(Al,Ge):ZrO2, tetragonal P42/nmc, 12.5% Al plus 6.25% Ge cation-site substitution with compensating vacancies on 3.12% of O sites, σ = 0, single SQS configuration, Zr26Al4Ge2O62
functional: DFT (PBEsol)
remark: not checked against measurements; the tetragonal cell is distorted, and is tetragonal only on average
calculated bandgap energy (counting any defect levels): 3.70 eV

Ti_6/CH3–Si(111) (one CH3 on each top-layer Si atom), lowest-lying isomer found, unreacted with the support
functional: DFT (PBEsol)
remark: the same calculation in r2SCAN+rVV10 missed its lab check; an atom lies within the surface; may include a change of the surface itself; includes the cost of raising sunken adatoms to the surface; rests on an intact structure that is metastable against reacting with the surface
cluster binding energy per atom vs. separated adatoms on the surface (positive = bound): 0.10 eV
E_detach (one atom to an isolated adatom): 0.80 eV